Computed values

1. Al3BC3 in Pnma: r²SCAN calculated electronic band gap 2.06 eV
2. BaCdO2 in #122: r²SCAN calculated electronic band gap 2.06 eV